First-principles data

mullite-type Bi2Ga4O9 by r²SCAN => B/G 1.81, longitudinal sound velocity v_L 5.03 km/s, transverse acoustic velocity 2.83 km/s, v_m 3.15 km/s, Θ_D 399 K, minimal lattice thermal conductivity (k_min) 1.1 W/mK
Rb2IrBr4F2 in I4/mmm by r2SCAN+rVV10 => net magnetic moment μ 0.11 μB/atom
RaSm2Mn2O7 in I4/mmm, #139 by HSE (remark: 4f levels left out) => calculated band-gap energy 0.00 eV
Y2IrAgAl4 in Amm2, #38 by r²SCAN => nearest-neighbour bond length d(Ir–Al) 2.56 Å, nearest-neighbour bond length d(Ag–Al) 2.63 Å, nearest-neighbour bond length d(Y–Ir) 2.90 Å, nearest-neighbour bond length d(Y–Ag) 2.94 Å
C10H18MgN12O6 in P-1, #2 by HSE => calculated band-gap energy 4.11 eV
Cs3Ru2Cl9 in P6_3/mmc, #194 by r2SCAN+rVV10 shifted to the HSE06 gap => refractive index n (λ → ∞) 2.00, optical permittivity ε_opt 4.00, refractive index at 589 nm 1.97, long-wavelength refractive-index anisotropy 0.262, optical anisotropy Δn (589 nm) 0.395, direct-transition absorption onset at α = 1 × 10⁴ cm⁻¹ 1.88 eV
Ni4Cu3In in Pmma, #51 by r²SCAN => ⟨V_Bader⟩(Ni) 11.7 Å³, ⟨V_Bader⟩(Cu) 11.4 Å³, ⟨V_Bader⟩(In) 14.4 Å³
La2Ir4GaGe3 in P-4m2 by r²SCAN => density of states at the Fermi level 0.60 per eV per atom
Cs2AgMg2F7 in I4/mmm, #139 by HSE => calculated band-gap energy 5.50 eV
C6H4Cl2N2O2 in P21/c by r2SCAN+rVV10 => ΔH_f -0.15 eV/atom
C30H34Co2N4O8 in P-1, #2 by r2SCAN+rVV10 => mean atomic volume 8.8 Å^3/atom
ScZr3C2S2 in P3m1, #156 by r²SCAN => Sc 3d electron count per atom (filled states) 1.8, occupied Sc 3d band center relative to the Fermi level -2.91 eV, Zr 4d electron count per atom (filled states) 2.9, occupied Zr 4d band center relative to the Fermi level -3.51 eV, C 2p electron count per atom (filled states) 3.4, occupied C 2p band center relative to the Fermi level -3.06 eV
Te17Se12 in P1, #1 by r2SCAN + SOC => bandgap (r2SCAN, SOC included) 0.59 eV
NaVI4 in P-1, #2 by HSE => calculated E_g (direct) 1.63 eV, calculated E_g (with SOC) 1.11 eV
La2TiAu3Al4 in P-4m2 by r²SCAN => density of states at the Fermi level 0.69 per eV per atom
IrGa2Al in Cmcm, #63 by r²SCAN => ε″ (interband, 0.5 eV) 41, ε″ (interband, 0.75 eV) 46, ε″ (interband, 1 eV) 29, ε″ (interband, 1.25 eV) 21, ε″ (interband, 1.5 eV) 16, ε″ (interband, 2 eV) 16
SmIr2B2 in Fddd, #70 by r²SCAN => Sm 5d electron count per atom (filled states) 2.0, occupied Sm 5d band center relative to the Fermi level -3.35 eV, Ir 5d electron count per atom (filled states) 7.8, occupied Ir 5d band center relative to the Fermi level -4.17 eV, B 2p electron count per atom (filled states) 2.5, occupied B 2p band center relative to the Fermi level -4.61 eV
Sc12Cu6Ag in Im-3, #204 by r²SCAN => ΔH_f -0.17 eV/atom
LaSi3N5 in P2_12_12_1, #19 by r²SCAN => B/G 1.74, longitudinal sound velocity v_L 8.30 km/s, transverse acoustic velocity 4.73 km/s, v_m 5.26 km/s, Θ_D 686 K, minimal lattice thermal conductivity (k_min) 1.9 W/mK
CsCeSeS in P-6m2 by r2SCAN+rVV10 => m_h* (ab plane) 29 m_e
Ba6Sn2N in P2_1/c, #14 by r²SCAN => single-crystal elastic constant C44 15.4 GPa, single-crystal elastic constant C55 15.5 GPa, single-crystal elastic constant C66 14.9 GPa, single-crystal elastic constant C15 -0.5 GPa, single-crystal elastic constant C25 -1.3 GPa, single-crystal elastic constant C35 1.7 GPa
ordered Sc3In0.75Ga0.25 in P4/mmm, #123 by r²SCAN => logarithmic volume derivative of the magnetic moment 0.17, bulk modulus 66.0 GPa
Tl3AgMo2O8 in P-3m1, #164 by r²SCAN => ΔE(VB1–VB2) 0.00 eV
Nd2Ru2O7 in Fd-3m by r²SCAN => VB1–VB2 splitting in the spin channel of the VBM 0.00 eV
MnSn3Te4 in Cmmm, #65 by r2SCAN+rVV10 (remark: metallic, and in good metals electrons carry most of the heat) => B/G 1.74, longitudinal sound velocity v_L 3.68 km/s, transverse acoustic velocity 2.10 km/s, v_m 2.33 km/s, Θ_D 224 K, minimal lattice thermal conductivity (k_min) 0.46 W/mK
CaEuTe2 in R-3m by r2SCAN+rVV10 => Eu 5d electron count per atom (filled states) 1.4, Eu 4f electron count per atom (filled states) 7.0, occupied Eu 4f band center relative to the Fermi level -0.20 eV, Te 5s electron count per atom (filled states) 1.7, occupied Te 5s band center relative to the Fermi level -11.62 eV, Te 5p electron count per atom (filled states) 5.0
TiPd9Bi2 in P4/mmm, #123 by r²SCAN => bulk modulus K 151 GPa
Ag5Au2Zn4 in C2/m, #12 by r²SCAN => ΔH_f -0.09 eV/atom
Sr2MgP2 in Ibam, #72 by r2SCAN+rVV10 => ΔE(VB1–VB2) 0.21 eV
Ca8Au2Al in C2/m, #12 by r²SCAN => Au 5d electron count per atom (filled states) 9.8, occupied Au 5d band center relative to the Fermi level -4.91 eV, Al 3p electron count per atom (filled states) 3.7, occupied Al 3p band center relative to the Fermi level -1.11 eV
Y2MgGe2 in P4/mbm, #127 by HSE => calculated band-gap energy 0.00 eV
La4W3N10 in I4/mmm, #139 by r²SCAN => worst-axis ρ_0λ 371 ×10⁻¹⁶ Ω m²